KAuS [Cmcm, #63], -0.8% uniaxial strain parallel to [001]; DFT-r2SCAN; calculated band gap 2.43 eV